DFT results

Q: What does rVV10 give for Zn substituting for In (site 1 of 2) in In3Te4 (space group R-3m) (1 in 12)?
A: The substitution energy is 0.36 eV.

Task: estimate the PBEsol result for CsSnBi (space group No. 186).
Answer: volume 42.1 Å³/atom

Task: estimate the rMS-RPBEl result for SrLaCoH$_{6}$ (space group No. 216).
Answer: density of states within about 0.2 eV of the Fermi level 0.049 states/eV per atom, spin polarisation near the Fermi level -4.68 % and largest spin moment on one atom 1.258 μB

Task: estimate the rev-vdW-DF2 result for the (110) surface of Sr2PtH6 (space group Cmce) (10.2 Å film).
Answer: electron affinity 2.23 eV

Q: What does r²SCAN give for oxygen-site nitrogen (1-fold site) in BaYP$_{2}$O$_{8}$ (space group No. 164) (1 out of 24)?
A: The density of states within about 0.4 eV of the Fermi level is 0.608 states/eV per atom.

Task: estimate the r²SCAN result for Ti6CN3 (space group P21/m).
Answer: shortest distance between two atoms 2.020 Å

Task: estimate the r²SCAN result for chlorine-site bromine (6-fold site) in Li$_{6}$FeCl$_{8}$ Suzuki phase (Br doping level: 6.25%) (remark: doubtful: the average over energy may be far from the value at the Fermi level itself, and can even change the other way).
Answer: density of states within about 0.4 eV of the Fermi level 0.188 states/eV per atom

Q: What does r²SCAN give for FeCoNi (001) (space group No. 62) (3.7-Å-thick slab)?
A: The work function is 3.89 eV.

Q: What does SevenNet-l3i5 (machine-learned potential) give for CaAg$_{2}$GeSi (100) (space group No. 107) (6.4-Å-thick slab)?
A: The surface energy is 0.78 J/m2.

Q: What does HSE06 give for the (100) surface of PbSn2S2Se (space group Cmc21) (11.3 Å film)?
A: The electron affinity is 3.43 eV.

Task: estimate the r2SCAN+rVV10 result for Sc$_{3}$RuCoAlGa$_{3}$ (space group No. 174).
Answer: density of states within about 0.4 eV of the Fermi level 0.539 states/eV per atom

Task: estimate the LDA result for the (110) surface of Sc3RhNi2 (space group P4/mmm) (4.4 Å film) (remark: doubtful).
Answer: density of states within about 0.2 eV of the Fermi level 0.675 states/eV per atom